formula; case; functional; remark; average ΔE of reaction over the coverage range from zero to the present coverage [eV]
bare Rh(111) following bromine adsorption, 16.1 × 10¹⁴ cm⁻² Br added; reaction Br(g) → Br(surface), 0.75 nm² surface cell; rev-vdW-DF2//r2SCAN+rVV10; "r2SCAN+rVV10 missed its lab check; a rebuilt layer, which a real surface needn't reach; r2SCAN+rVV10's magnetism here may be an artefact"; -2.31